Computed values

Crystal	Space group	System	Functional	Highest Gamma-point phonon wavenumber of the calculated cell [1/cm]
Cu₂ScAlO₄	P3̄m1, #164	1 + 1 superlattice	rigid-ion Morse (force field)	918.3
MoSTe	P6₃mc, #186	-	PBE+D3(BJ)	413.7
La₂Y₂SbBi₃	P4/mmm, #123	1 + 1 superlattice	DFT (PBE)	142.5
ScInGaN₃	Imm2, #44	-	PET-MAD-S 1.6+D3(BJ) (machine-learned potential)	604.0
Na2Sb2S3Se	Imm2	-	PET-OMAD-S (machine-learned potential)	259.1
NaLiTeSe	P3m1, #156	2 + 2 superlattice	PET-OMAD-S (machine-learned potential)	242.1
TiNbCuRuAl4	Pmm2	1 + 1 superlattice	PET-OMAD-S (machine-learned potential)	382.6
ZrSnGeSiO₈	Pm, #6	1 + 1 superlattice	rigid-ion Morse (force field)	950.5
MoWS₂Te₂	P3m1, #156	1 + 1 superlattice	PBE+D3(BJ)	414.0
Cd₃HgS₂Te₂	P3m1, #156	-	DFT-LDA	282.9
Mo₂NiAg	Pmm2, #25	-	EAM (force field)	204.0
KCuCdS2	I-4m2	-	MACE-MPA-0 (machine-learned potential)	246.2
ZrSi₂CGe₂	Imm2, #44	-	DFT (PBE)	788.1
BaSrZrSnO₆	Pmmm, #47	1 + 1 superlattice	MACE-MPA-0 (machine-learned potential)	717.5